Calculations on Gd3TiO (P-4m2) with GGA-PBEsol (remark: doubtful) yield an elastic constant C33 of 130.9 GPa, an elastic constant C44 of 49.42 GPa, a highest zone-centre vibration of the computed cell of 406.8 cm⁻¹, a largest spin moment on one atom of 6.936 μB, a Poisson's ratio (Hill average) of 0.264 and a longitudinal speed of sound in a polycrystal of 4.011 km/s.
With GGA-PBEsol, we obtain for Sc3Pt2 (P-3m1) an elastic constant C33 of 178.8 GPa, an elastic constant C44 of 56.43 GPa, a Drude plasma energy (mean over directions) of 3.843 eV, a Drude plasma energy (in the basal plane) of 3.704 eV, a Drude plasma energy (along c) of 4.107 eV and a resistivity times mean free path, ρλ (mean over directions) of 16.31 10⁻¹⁶ Ω m².
Calculations on Ti2GeN (R-3m) with GGA-PBEsol yield an elastic constant C33 of 296.5 GPa, an elastic constant C44 of 42.31 GPa, a Drude plasma energy (mean over directions) of 5.300 eV, a Drude plasma energy (in the basal plane) of 5.747 eV, a Drude plasma energy (along c) of 4.268 eV and a resistivity times mean free path, ρλ (mean over directions) of 9.932 10⁻¹⁶ Ω m².
With GGA-PBEsol, we obtain for HfCoGe2Si2 (R3m) an elastic constant C33 of 298.5 GPa, an elastic constant C44 of 105.0 GPa, a Drude plasma energy (mean over directions) of 4.005 eV, a Drude plasma energy (in the basal plane) of 3.797 eV, a Drude plasma energy (along c) of 4.393 eV and a resistivity times mean free path, ρλ (mean over directions) of 19.01 10⁻¹⁶ Ω m².
Calculations on KNaSn2Br6 (R3) with GGA-PBEsol yield an elastic constant C33 of 23.15 GPa, an elastic constant C44 of 7.76 GPa, a highest zone-centre vibration of the computed cell of 149.7 cm⁻¹, a Poisson's ratio (Hill average) of 0.399, a longitudinal speed of sound in a polycrystal of 2.521 km/s and a transverse speed of sound in a polycrystal of 1.032 km/s.
Calculations on LaTi2Ga4 (I4/mmm) with GGA-PBEsol yield an elastic constant C33 of 149.7 GPa, an elastic constant C44 of 6.73 GPa and a Poisson's ratio (Hill average) of 0.369.
Calculations on InGaAlN3 (P3m1) with GGA-PBEsol yield an elastic constant C33 of 359.0 GPa, an elastic constant C44 of 66.58 GPa, a Poisson's ratio (Hill average) of 0.290, a Vickers hardness (empirical estimate) of 12.38 GPa, a longitudinal speed of sound in a polycrystal of 7.000 km/s and a transverse speed of sound in a polycrystal of 3.805 km/s.
With GGA-PBEsol, we obtain for Nb2CuC (P63/mmc) an elastic constant C33 of 264.7 GPa, an elastic constant C44 of 29.24 GPa, a Poisson's ratio (Hill average) of 0.378, a longitudinal speed of sound in a polycrystal of 5.724 km/s, a transverse speed of sound in a polycrystal of 2.535 km/s and an elastic Debye temperature of 356.1 K.